{"formula": "MgHfPt2Sb2", "sg": "Fdd2", "case": "neutral Hf vacancy, 24-atom cell, from the pure elements", "xc": "PET-OMAD-S (machine-learned potential)", "formation enthalpy [eV]": 2.87}
{"formula": "La2CuGa4Al3", "sg": "P-4m2", "case": "neutral La vacancy, 30-atom cell, from the pure elements", "xc": "LDA", "remark": "doubtful: it includes the strain energy of another functional's geometry", "formation enthalpy [eV]": 3.73}
{"formula": "Cs2HgF5", "sg": "P4/mmm", "case": "neutral fluorine vacancy (V_F) (5-fold site), supercell size: 32 atoms, reference: pure elements", "xc": "r2SCAN+SOC", "formation enthalpy [eV]": 1.22}
{"formula": "NbWSi3C5", "sg": "P3m1", "case": "neutral C vacancy (site 3 of 5), 40-atom cell, from the pure elements", "xc": "HSE06", "remark": "doubtful: it includes the strain energy of another functional's geometry", "formation enthalpy [eV]": 3.46}
{"formula": "InGa5PAs5", "sg": "Pm", "case": "neutral interstitial fluorine (F_i), supercell size: 24 atoms, reference: pure elements", "xc": "SevenNet-0 (machine-learned potential)", "formation enthalpy [eV]": -1.88}
{"formula": "HfRuFeGa", "sg": "F-43m", "case": "neutral Fe vacancy, 32-atom cell, from the pure elements", "xc": "PET-OMat-S (machine-learned potential)", "formation enthalpy [eV]": 0.30}
{"formula": "MnFe2Pd4Ni5", "sg": "P4mm", "case": "neutral nickel vacancy (V_Ni) (next to 4 Fe and 8 Pd), supercell size: 48 atoms, reference: pure elements", "xc": "SevenNet-0 (machine-learned potential)", "formation enthalpy [eV]": 0.72}
{"formula": "LaRuPd2Al4", "sg": "R-3m", "case": "neutral aluminum on the ruthenium site (Al_Ru), supercell size: 32 atoms, reference: pure elements", "xc": "PBEsol", "formation enthalpy [eV]": 1.71}